LDA gives rhombohedral PtNiF₂ (space group R-3m) (+3.6% biaxial strain in (0001), no Poisson relaxation) a near-Fermi-level density of states (DOS, window half-width ≈ 0.2 eV) of 1.014 states/eV per atom, a Fermi-surface average of v_F of 2.034 10⁵ m/s, a degree of spin polarisation around E_F of 4.50 % and a highest spin magnetic moment among all atomic sites of 1.585 μB.
SCAN+rVV10 predicts that orthorhombic Y₄BiSb₃ (space group Cmmm) has a near-Fermi-level density of states (DOS, window half-width ≈ 0.2 eV) of 0.123 states/eV per atom.
r²SCAN predicts that cubic V₃Fe (space group Pm-3n) (lattice parameters set to V₃Rh values) (remark: doubtful) has a near-Fermi-level density of states (DOS, window half-width ≈ 0.2 eV) of 0.925 states/eV per atom.
r²SCAN predicts that monoclinic Hf₂IrAl₅ (space group C2/m) has a near-Fermi-level density of states (DOS, window half-width ≈ 0.2 eV) of 0.400 states/eV per atom.
r2SCAN+SOC gives Ba4Al (space group I4/m) a near-Fermi-level density of states (DOS, window half-width ≈ 0.2 eV) of 0.875 states/eV per atom.
LDA predicts that tetragonal RhPdAs (space group P4/nmm) (+1.6% uniaxial strain parallel to [100]) has a near-Fermi-level density of states (DOS, window half-width ≈ 0.2 eV) of 0.144 states/eV per atom, an elastic strain energy of 1.732 meV/atom and a uniaxial stress (+ tensile, − compressive) of 2.387 GPa.
WC gives tetragonal Mg₂Pt₂ZnIn (space group P-4m2) (external pressure of 8 GPa) a near-Fermi-level density of states (DOS, window half-width ≈ 0.2 eV) of 0.400 states/eV per atom.
HSE06 predicts that W4Mn3 (space group R-3m) has a near-Fermi-level density of states (DOS, window half-width ≈ 0.2 eV) of 0.422 states/eV per atom, a degree of spin polarisation around E_F of -17.26 % and a highest spin magnetic moment among all atomic sites of 3.962 μB.
MS1 gives Y2MnNi4Sb3 (space group P-4m2) a near-Fermi-level density of states (DOS, window half-width ≈ 0.2 eV) of 0.536 states/eV per atom, a degree of spin polarisation around E_F of 1.27 % and a highest spin magnetic moment among all atomic sites of 3.831 μB.
PBEsol predicts that hexagonal In₂N (space group P6₃mc) (lattice parameters set to Sc₂N values) has a near-Fermi-level density of states (DOS, window half-width ≈ 0.2 eV) of 0.235 states/eV per atom.
mBEEF predicts that orthorhombic Sn₃Si₆C (space group Imm2) (+1% equibiaxial strain in (001)) (remark: doubtful: the k-mesh, or the interpolation on it, may be too coarse) has a near-Fermi-level density of states (DOS, window half-width ≈ 0.2 eV) of 0.136 states/eV per atom.
HSE06 predicts that tetragonal Ag₉Cu (space group P4/m) (+3% equibiaxial strain in (100)) has a near-Fermi-level density of states (DOS, window half-width ≈ 0.2 eV) of 0.216 states/eV per atom.
SOGGA predicts that cubic YMg₂La (space group Fm-3m) has a near-Fermi-level density of states (DOS, window half-width ≈ 0.2 eV) of 1.056 states/eV per atom and a Fermi-surface average of v_F of 3.013 10⁵ m/s.
PBEsol predicts that Rh3PtCu (space group R3m) (at 2.5 GPa) has a near-Fermi-level density of states (DOS, window half-width ≈ 0.2 eV) of 1.347 states/eV per atom.
LDA predicts that trigonal CuGa₂AlO₅ (space group P3m1) has a near-Fermi-level density of states (DOS, window half-width ≈ 0.2 eV) of 0.396 states/eV per atom.
BEEF-vdW gives hexagonal Ge₂Sb₂Te₅ (space group P-3m1) (+4.5% [1-100]/[0001] shear strain) (remark: doubtful: the k-mesh, or the interpolation on it, may be too coarse) a near-Fermi-level density of states (DOS, window half-width ≈ 0.2 eV) of 0.127 states/eV per atom.